First-principles data

Formula & Space group & Functional & Remark & La3NbO7–Y3NbO7 mixing energy (Cmcm endmembers as reference) [meV per atom] \\
\hline
orthorhombic LaY2NbO7 & Cmcm & SevenNet-0 (machine-learned potential) & doubtful: the cell and its end members may not have kept one structure & -25.38 \\